## ThCo3Si2 in P6/mmm
r2SCAN results
shear modulus G: 85 GPa
Young's modulus: 218 GPa

## Gd1 Hg5 in Cmmm
r2SCAN results
ρ: 13.29 g/cm^3
E_hull (compound itself excluded from the hull): 10 meV atom⁻¹
crystal binding energy relative to isolated atoms: 1.32 eV/atom
DOS at the Fermi level: 0.46 per eV per atom

## B2 C2 Ca1 in I4/mcm
r2SCAN results
net magnetic moment μ: 0.00 Bohr magnetons per atom

## O4 Pb1 Ti1 in I41md
r2SCAN results
self-trapped electron level depth: 0.87 eV
electron self-trapping energy: 0.02 eV
small electron polaron binding energy on a metal or metalloid site: 0.02 eV

## trigonal Ge2Sb2Te5
HSE06 results
remark: without spin-orbit coupling
calculated VBM–CBM gap: 0.31 eV
experimental value: optical gap = 0.5 eV (hexagonal)

## Ge2 O6 V1 in C2/c
HSE06 results
formation energy per atom: -1.93 eV/atom

## N6 Ta3 Zr1 in P21/m
PBEsol results
shear modulus G: 147 GPa
Young's modulus: 380 GPa

## Cu2HgIn2S5 in Cm, Sn on Cu's site
a hydrogen-like model (on r2SCAN's band mass) results
remark: a hydrogen-like estimate
defect donor level below the conduction band edge: 0.01 eV

## MgHf2Ni9 in P4/mmm
r2SCAN results
ρ: 10.28 g/cm^3
E_hull (compound itself excluded from the hull): 35 meV atom⁻¹
crystal binding energy relative to isolated atoms: 5.04 eV/atom
DOS at the Fermi level: 0.38 per eV per atom

## O5 Ta2(010) surface in Pmmn
r2SCAN results
r2SCAN molecular adsorption energy of H2: -0.13 eV

## K1 Mg3 Na1 O4 in P-1
r2SCAN results
formation energy per atom: -2.34 eV/atom

## MgHg4S5 in I-4m2, interstitial H
a hydrogen-like model (on r2SCAN+rVV10's band mass) results
remark: a hydrogen-like estimate
donor ionisation energy E_C − E_D calculated with HSE06: 0.01 eV
depth of the deepest CTL from the closest band edge (HSE06 hybrid functional): 0.01 eV